Computed values

ordered Ga0.25Al0.75N (space group Cm, No. 8), +1% biaxial strain in the (001) plane by PBEsol → lattice constant a 11.56 Å, lattice constant b 3.162 Å, lattice constant c 5.401 Å, density 3.963 g/cm³, mean distance to the nearest neighbour 1.903 Å, shortest distance from Ga to its first shell of neighbours 1.940 Å